DFT (PBEsol) run on (110)-oriented Cu5Al4 surface in I4/mmm, no. 139, slab thickness = 11.1 Å finished: surface formation energy = 1.53 J m-2
r²SCAN+SOC run on (001)-oriented K2UO4 surface in I4/mmm, no. 139, slab thickness = 19.8 Å (remark: doubtful: it includes the strain energy of another functional's geometry) finished: surface formation energy = 0.23 J m-2